Task: estimate the PBEsol ΔSCF on r2SCAN+rVV10 geometries result for a C atom (bonded to 2 H and 2 C; one of 2 alike) of intact adsorbed BuSH on clean m-HfO$_2$($\bar{1}$11) (adsorption density 0.76 nm⁻²) (remark: not checked against measurements).
Answer: core-level C 1s binding-energy shift (relative to C bonded to 2 H and 2 C in gaseous BuSH, the lower in binding energy of 2 such) -0.78 eV

Q: What does r2SCAN ΔSCF on r2SCAN+rVV10 geometries give for a C atom (bonded to 3 H and O; one of 3 alike) of intact adsorbed SiPh(OMe)3 on bare Cu(111) (coverage 0.67 per nm²) (remark: not checked against measurements)?
A: The core-level C 1s binding-energy shift (relative to C bonded to 3 H and O in gaseous SiPh(OMe)3, after adding the adsorbate-free surface's work function) is -0.61 eV, the initial-state part of the C 1s shift (relative to C bonded to 3 H and O in gaseous SiPh(OMe)3, after adding the adsorbate-free surface's work function) is 1.50 eV and the final-state (screening) part of the C 1s shift (relative to C bonded to 3 H and O in gaseous SiPh(OMe)3, after adding the adsorbate-free surface's work function) is -2.11 eV.

Task: estimate the HSE06 ΔSCF on r2SCAN+rVV10 geometries result for a C atom (bonded to H and 2 C; one of 3 alike) of intact adsorbed pyridine on F-covered anatase TiO$_2$(101) surface with 5.2 nm⁻² terminal and 5.2 nm⁻² bridging F (adsorption density 0.86 nm⁻²) (remark: not checked against measurements).
Answer: core-level C 1s binding-energy shift relative to C bonded to H and 2 C in gaseous pyridine, a mean over 3 such atoms 0.78 eV

Task: estimate the HSE06 ΔSCF on r2SCAN+rVV10 geometries result for a C atom (in a molecule with no bond to the surface; bonded to 3 H and Si; one of 3 alike) of intact adsorbed SiMe3(OEt) on (OH + H)/Si(100)-(2×1) (one pair per dimer, all OH on one side of the row) (adsorption density 0.85 nm⁻²) (remark: not checked against measurements; the surface is metastable, as it has a lower form).
Answer: core-level C 1s binding-energy shift (relative to C bonded to 3 H and Si in gaseous SiMe3(OEt)) -0.24 eV